Within HSE06, CuMgScS3 [R3m] is found to have a volume of 18.3 Å³ per atom.
Bi2ScS4Cl [C2/m] was studied in r2SCAN+D3, where its volume equals 22.9 Å³ per atom.
Within PBE, Th2Rh3Si5 [Ibam] is found to have a volume of 17.4 Å³ per atom.
Within r2SCAN, trirutile-type Al2TeO6 is found to have a volume of 9.6 Å³ per atom.